First-principles data

Crystal  Case  Method  Remark  Nuclear quadrupole coupling constant C_Q of ¹⁷O [MHz]
a-InGaZnO₄  O atom (bonded to 3 In and 1 Zn; 3.64 Å from the defect) at interstitial H (charge -1; as a hydroxyl; nearest metals Ga at 2.3 Å, Ga at 2.4 Å, Zn at 2.4 Å, In at 2.6 Å and Zn at 2.7 Å)  LAK on r2SCAN geometries  such values missed their lab check; a learned potential made the glass; it may ionize in a larger cell; metals trap two of the electrons, and in HSE06 such forms are almost never as stable as charge +1; includes a lasting rearrangement of the glass; the sign means little, as η is near 1  -2.44